Simulation summary

[HSEsol] MgPt₂Ga (P4/mmm), Ni-on-Pt substitution (Ni_Pt), 1 of 16 replaced: density of states within about 0.4 eV of the Fermi level = 0.194 states/eV per atom
[DFT-HSE06] Ba2InO3Br (P4/nmm): lattice constant a = 4.249 Å, lattice constant c = 15.75 Å, density = 6.042 g/cm³, mean distance to the nearest neighbour = 2.430 Å, shortest distance between two atoms = 2.079 Å